1. Hf₄Sc₂GeSe₁₂ (No. 12): r2SCAN density 6.16 g/cm³, energy above competing phases 37 meV/atom, cohesive energy 5.05 eV/atom